* Ga4GeSb2Se in I-42m, temperature: 600, bands: hse06, doping: 19: Boltzmann transport at a constant relaxation time (r²SCAN's bands fitted to HSE06's, with spin-orbit coupling) CRTA Seebeck coefficient α at nh = 10¹⁹ cm⁻³ and T = 600 K 332 μV K⁻¹, conductivity mass of holes (p = 10¹⁹ cm⁻³, T = 600 K) 0.44 m₀, Nv*K* (p-type, 10¹⁹ cm⁻³, 600 K) 1.8, p-type PF_max (600 K, τ = 10 fs) 20.4 μW/(cm K²), peak thermoelectric power factor (PF) for holes along the most favourable axis at 600 K with a constant relaxation time of 10 fs 21.5 μW/(cm K²), peak σS² along the most favourable axis relative to σS² along the least favourable axis at equal p-type doping (600 K) 1.2
* wurtz-stannite Ag₂CdSnS₄, temperature: 600, bands: hse06, doping: 19: Boltzmann transport at a constant relaxation time (r²SCAN's bands fitted to HSE06's, with spin-orbit coupling) CRTA Seebeck coefficient α at nh = 10¹⁹ cm⁻³ and T = 600 K 418 μV K⁻¹, conductivity mass of holes (p = 10¹⁹ cm⁻³, T = 600 K) 1.11 m₀, Nv*K* (p-type, 10¹⁹ cm⁻³, 600 K) 1.2, p-type PF_max (600 K, τ = 10 fs) 24.3 μW/(cm K²), peak thermoelectric power factor (PF) for holes along the most favourable axis at 600 K with a constant relaxation time of 10 fs 39.1 μW/(cm K²), peak σS² along the most favourable axis relative to σS² along the least favourable axis at equal p-type doping (600 K) 2.9
* BeZnSi₂As₄ in I4̄, temperature: 600, bands: hse06, doping: 19: Boltzmann transport at a constant relaxation time (r²SCAN's bands fitted to HSE06's, with spin-orbit coupling) CRTA Seebeck coefficient α at nh = 10¹⁹ cm⁻³ and T = 600 K 379 μV K⁻¹, conductivity mass of holes (p = 10¹⁹ cm⁻³, T = 600 K) 0.48 m₀, Nv*K* (p-type, 10¹⁹ cm⁻³, 600 K) 2.8, p-type PF_max (600 K, τ = 10 fs) 33.2 μW/(cm K²), peak thermoelectric power factor (PF) for holes along the most favourable axis at 600 K with a constant relaxation time of 10 fs 33.3 μW/(cm K²), peak σS² along the most favourable axis relative to σS² along the least favourable axis at equal p-type doping (600 K) 1.0
* InSbSe in Pnma, temperature: 600, bands: hse06, doping: 19: Boltzmann transport at a constant relaxation time (r²SCAN's bands fitted to HSE06's, with spin-orbit coupling) CRTA Seebeck coefficient α at nh = 10¹⁹ cm⁻³ and T = 600 K 402 μV K⁻¹, conductivity mass of holes (p = 10¹⁹ cm⁻³, T = 600 K) 0.71 m₀, Nv*K* (p-type, 10¹⁹ cm⁻³, 600 K) 2.0, p-type PF_max (600 K, τ = 10 fs) 20.2 μW/(cm K²), peak thermoelectric power factor (PF) for holes along the most favourable axis at 600 K with a constant relaxation time of 10 fs 25.5 μW/(cm K²), peak σS² along the most favourable axis relative to σS² along the least favourable axis at equal p-type doping (600 K) 1.8
* KSnSb in P6₃mc, temperature: 600, bands: hse06, doping: 19: Boltzmann transport at a constant relaxation time (r²SCAN's bands fitted to HSE06's, with spin-orbit coupling) CRTA Seebeck coefficient α at nh = 10¹⁹ cm⁻³ and T = 600 K 279 μV K⁻¹, conductivity mass of holes (p = 10¹⁹ cm⁻³, T = 600 K) 0.36 m₀, Nv*K* (p-type, 10¹⁹ cm⁻³, 600 K) 1.3, p-type PF_max (600 K, τ = 10 fs) 10.1 μW/(cm K²), peak thermoelectric power factor (PF) for holes along the most favourable axis at 600 K with a constant relaxation time of 10 fs 21.4 μW/(cm K²), peak σS² along the most favourable axis relative to σS² along the least favourable axis at equal p-type doping (600 K) 4.8
* BiZn₂VO₆ in P1̄, temperature: 600, bands: hse06, doping: 19: Boltzmann transport at a constant relaxation time (r²SCAN's bands fitted to HSE06's, with spin-orbit coupling) CRTA Seebeck coefficient α at nh = 10¹⁹ cm⁻³ and T = 600 K 523 μV K⁻¹, conductivity mass of holes (p = 10¹⁹ cm⁻³, T = 600 K) 2.93 m₀, Nv*K* (p-type, 10¹⁹ cm⁻³, 600 K) 1.0, p-type PF_max (600 K, τ = 10 fs) 16.1 μW/(cm K²), peak thermoelectric power factor (PF) for holes along the most favourable axis at 600 K with a constant relaxation time of 10 fs 21.8 μW/(cm K²), peak σS² along the most favourable axis relative to σS² along the least favourable axis at equal p-type doping (600 K) 2.1
* Ca₆Sn₂NF in Fm3̄m, temperature: 600, bands: hse06, doping: 19: Boltzmann transport at a constant relaxation time (r²SCAN's bands fitted to HSE06's, without spin-orbit coupling) CRTA Seebeck coefficient α at nh = 10¹⁹ cm⁻³ and T = 600 K 320 μV K⁻¹, conductivity mass of holes (p = 10¹⁹ cm⁻³, T = 600 K) 0.16 m₀, Nv*K* (p-type, 10¹⁹ cm⁻³, 600 K) 7.4, p-type PF_max (600 K, τ = 10 fs) 34.0 μW/(cm K²), peak thermoelectric power factor (PF) for holes along the most favourable axis at 600 K with a constant relaxation time of 10 fs 34.0 μW/(cm K²), peak σS² along the most favourable axis relative to σS² along the least favourable axis at equal p-type doping (600 K) 1.0
* SiTeS in C2/m, temperature: 600, bands: hse06, doping: 19: Boltzmann transport at a constant relaxation time (r²SCAN's bands fitted to HSE06's, with spin-orbit coupling) CRTA Seebeck coefficient α at nh = 10¹⁹ cm⁻³ and T = 600 K 500 μV K⁻¹, conductivity mass of holes (p = 10¹⁹ cm⁻³, T = 600 K) 2.34 m₀, Nv*K* (p-type, 10¹⁹ cm⁻³, 600 K) 1.1, p-type PF_max (600 K, τ = 10 fs) 15.9 μW/(cm K²), peak thermoelectric power factor (PF) for holes along the most favourable axis at 600 K with a constant relaxation time of 10 fs 30.4 μW/(cm K²), peak σS² along the most favourable axis relative to σS² along the least favourable axis at equal p-type doping (600 K) 13.2
* RbCu₃Se₂ in P3̄m1, temperature: 600, bands: hse06, doping: 19: Boltzmann transport at a constant relaxation time (r²SCAN's bands fitted to HSE06's, with spin-orbit coupling) CRTA Seebeck coefficient α at nh = 10¹⁹ cm⁻³ and T = 600 K 420 μV K⁻¹, conductivity mass of holes (p = 10¹⁹ cm⁻³, T = 600 K) 1.09 m₀, Nv*K* (p-type, 10¹⁹ cm⁻³, 600 K) 1.3, p-type PF_max (600 K, τ = 10 fs) 21.1 μW/(cm K²), peak thermoelectric power factor (PF) for holes along the most favourable axis at 600 K with a constant relaxation time of 10 fs 31.2 μW/(cm K²), peak σS² along the most favourable axis relative to σS² along the least favourable axis at equal p-type doping (600 K) 16.0
* PbCuAsO4 in P-1, temperature: 600, bands: hse06, doping: 19: Boltzmann transport at a constant relaxation time (r²SCAN's bands fitted to HSE06's, with spin-orbit coupling) CRTA Seebeck coefficient α at nh = 10¹⁹ cm⁻³ and T = 600 K 551 μV K⁻¹, conductivity mass of holes (p = 10¹⁹ cm⁻³, T = 600 K) 6.93 m₀, Nv*K* (p-type, 10¹⁹ cm⁻³, 600 K) 0.4, p-type PF_max (600 K, τ = 10 fs) 8.7 μW/(cm K²), peak thermoelectric power factor (PF) for holes along the most favourable axis at 600 K with a constant relaxation time of 10 fs 16.6 μW/(cm K²), peak σS² along the most favourable axis relative to σS² along the least favourable axis at equal p-type doping (600 K) 6.1
* 2H-SnS₂ in P3̄m1, temperature: 600, bands: hse06, doping: 19: Boltzmann transport at a constant relaxation time (r²SCAN's bands fitted to HSE06's, with spin-orbit coupling) CRTA Seebeck coefficient α at nh = 10¹⁹ cm⁻³ and T = 600 K 492 μV K⁻¹, conductivity mass of holes (p = 10¹⁹ cm⁻³, T = 600 K) 1.01 m₀, Nv*K* (p-type, 10¹⁹ cm⁻³, 600 K) 3.4, p-type PF_max (600 K, τ = 10 fs) 42.8 μW/(cm K²), peak thermoelectric power factor (PF) for holes along the most favourable axis at 600 K with a constant relaxation time of 10 fs 57.0 μW/(cm K²), peak σS² along the most favourable axis relative to σS² along the least favourable axis at equal p-type doping (600 K) 2.2
* ordered Sn₀.₅Ge₀.₅Se in Pmc2₁, temperature: 600, bands: hse06, doping: 19: Boltzmann transport at a constant relaxation time (r²SCAN's bands fitted to HSE06's, with spin-orbit coupling) CRTA Seebeck coefficient α at nh = 10¹⁹ cm⁻³ and T = 600 K 409 μV K⁻¹, conductivity mass of holes (p = 10¹⁹ cm⁻³, T = 600 K) 0.62 m₀, Nv*K* (p-type, 10¹⁹ cm⁻³, 600 K) 2.7, p-type PF_max (600 K, τ = 10 fs) 25.8 μW/(cm K²), peak thermoelectric power factor (PF) for holes along the most favourable axis at 600 K with a constant relaxation time of 10 fs 39.2 μW/(cm K²), peak σS² along the most favourable axis relative to σS² along the least favourable axis at equal p-type doping (600 K) 2.8
* ordered Mg₀.₂₅Hg₀.₂₅Cd₀.₅Te in I4̄2m, temperature: 600, bands: hse06, doping: 19: Boltzmann transport at a constant relaxation time (r²SCAN's bands fitted to HSE06's, with spin-orbit coupling) CRTA Seebeck coefficient α at nh = 10¹⁹ cm⁻³ and T = 600 K 373 μV K⁻¹, conductivity mass of holes (p = 10¹⁹ cm⁻³, T = 600 K) 0.61 m₀, Nv*K* (p-type, 10¹⁹ cm⁻³, 600 K) 1.8, p-type PF_max (600 K, τ = 10 fs) 17.2 μW/(cm K²), peak thermoelectric power factor (PF) for holes along the most favourable axis at 600 K with a constant relaxation time of 10 fs 17.5 μW/(cm K²), peak σS² along the most favourable axis relative to σS² along the least favourable axis at equal p-type doping (600 K) 1.0
* BeZnSi₂P₄ in I4̄, temperature: 600, bands: hse06, doping: 19: Boltzmann transport at a constant relaxation time (r²SCAN's bands fitted to HSE06's, with spin-orbit coupling) CRTA Seebeck coefficient α at nh = 10¹⁹ cm⁻³ and T = 600 K 455 μV K⁻¹, conductivity mass of holes (p = 10¹⁹ cm⁻³, T = 600 K) 0.52 m₀, Nv*K* (p-type, 10¹⁹ cm⁻³, 600 K) 5.9, p-type PF_max (600 K, τ = 10 fs) 54.0 μW/(cm K²), peak thermoelectric power factor (PF) for holes along the most favourable axis at 600 K with a constant relaxation time of 10 fs 54.2 μW/(cm K²), peak σS² along the most favourable axis relative to σS² along the least favourable axis at equal p-type doping (600 K) 1.0
* BiCuTe₂ in P3m1, temperature: 600, bands: hse06, doping: 19: Boltzmann transport at a constant relaxation time (r²SCAN's bands fitted to HSE06's, with spin-orbit coupling) CRTA Seebeck coefficient α at nh = 10¹⁹ cm⁻³ and T = 600 K 78 μV K⁻¹, conductivity mass of holes (p = 10¹⁹ cm⁻³, T = 600 K) 0.18 m₀, Nv*K* (p-type, 10¹⁹ cm⁻³, 600 K) 6.7, p-type PF_max (600 K, τ = 10 fs) 32.3 μW/(cm K²), peak thermoelectric power factor (PF) for holes along the most favourable axis at 600 K with a constant relaxation time of 10 fs 41.3 μW/(cm K²), peak σS² along the most favourable axis relative to σS² along the least favourable axis at equal p-type doping (600 K) 2.9
* ordered CdTe₀.₂S₀.₈ in I4̄, temperature: 600, bands: hse06, doping: 19: Boltzmann transport at a constant relaxation time (r²SCAN's bands fitted to HSE06's, with spin-orbit coupling) CRTA Seebeck coefficient α at nh = 10¹⁹ cm⁻³ and T = 600 K 448 μV K⁻¹, conductivity mass of holes (p = 10¹⁹ cm⁻³, T = 600 K) 1.19 m₀, Nv*K* (p-type, 10¹⁹ cm⁻³, 600 K) 1.6, p-type PF_max (600 K, τ = 10 fs) 21.9 μW/(cm K²), peak thermoelectric power factor (PF) for holes along the most favourable axis at 600 K with a constant relaxation time of 10 fs 22.0 μW/(cm K²), peak σS² along the most favourable axis relative to σS² along the least favourable axis at equal p-type doping (600 K) 1.0
* YAgTe₂ in P4̄2₁m, temperature: 600, bands: hse06, doping: 19: Boltzmann transport at a constant relaxation time (r²SCAN's bands fitted to HSE06's, with spin-orbit coupling) CRTA Seebeck coefficient α at nh = 10¹⁹ cm⁻³ and T = 600 K 335 μV K⁻¹, conductivity mass of holes (p = 10¹⁹ cm⁻³, T = 600 K) 0.44 m₀, Nv*K* (p-type, 10¹⁹ cm⁻³, 600 K) 1.9, p-type PF_max (600 K, τ = 10 fs) 19.1 μW/(cm K²), peak thermoelectric power factor (PF) for holes along the most favourable axis at 600 K with a constant relaxation time of 10 fs 19.5 μW/(cm K²), peak σS² along the most favourable axis relative to σS² along the least favourable axis at equal p-type doping (600 K) 1.1